Calculated properties

compound	symmetry	theory	heat of formation [eV/atom]
Lu$_2$S$_3$ (lutetium sulfide)	P2$_1$/m, monoclinic	vdW-DF2	-2.20